Co2O2(SO4)·3H2O (#9)
functional: r²SCAN+rVV10
net magnetization: 0.00 μB per atom

ReOs3Si3As (R3)
functional: r²SCAN+rVV10
bulk modulus: 213 GPa

CuB4AsS3 (Pm)
functional: HSE
calculated minimum direct energy gap: 1.97 eV

LaNaS4 (#97)
functional: HSE
calculated minimum direct energy gap: 2.81 eV

TlNaS (#166)
functional: r²SCAN+rVV10
bulk modulus: 27 GPa

AgTeAt (#76)
functional: r²SCAN
net magnetization: 0.00 μB per atom

Al3BC (#62)
functional: r²SCAN
enthalpy of formation: -0.20 eV/atom

Sc2AlSi2 (P4/mbm)
functional: GGA-PBE
enthalpy of formation: -0.71 eV/atom

MoTaSr2O6 (#87)
functional: HSE
enthalpy of formation: -2.81 eV/atom

AgLiSe (#70)
functional: HSE
calculated minimum direct energy gap: 1.35 eV

TaNF (P21/c)
functional: r²SCAN
mean atomic volume: 11.4 Å^3/atom

SnNaAs (#186)
functional: r²SCAN
volumetric mass density: 3.97 g cm⁻³
E_coh: 2.78 eV/atom

Cr2F5 (#12)
functional: r²SCAN+U
volumetric mass density: 2.70 g cm⁻³
E_hull (compound itself excluded from the hull): 52 meV/atom

WRhGdO6 (#163)
functional: r²SCAN+U
volumetric mass density: 7.81 g cm⁻³
E_hull (compound itself excluded from the hull): 52 meV/atom

K2GeI6 (#128)
functional: r²SCAN+rVV10
net magnetization: 0.00 μB per atom

Ca2Al2(B2O5)(BO3)2 (P-1)
functional: r²SCAN
optical dielectric constant calculated with r2SCAN: 2.94

MnBa2TeO6 (#225)
functional: r²SCAN
r2SCAN saturation magnetization μ_0M_s: 0.00 T

TiNi2Be (R-3m)
functional: r²SCAN
enthalpy of formation: -0.41 eV/atom

Lu3ScO6 (R-3)
functional: GGA-PBEsol
net magnetization: 0.00 μB per atom

Ba3Si4B4O17 (#2)
functional: r²SCAN
mean atomic volume: 12.3 Å^3/atom

SrSiO3 (#8)
functional: DD-r²SCANH with spin-orbit coupling
DD-r2SCANH minimum direct gap minus fundamental gap: 0.03 eV

Ru2GdSi (#63)
functional: r²SCAN
volumetric mass density: 8.95 g cm⁻³
E_hull (compound itself excluded from the hull): 40 meV/atom
E_coh: 5.96 eV/atom

P4S3Br2 (#31)
functional: r²SCAN+D4
enthalpy of formation: -0.18 eV/atom

Mg4LiB3N6 (#229)
functional: GGA-PBE
net magnetization: 0.00 μB per atom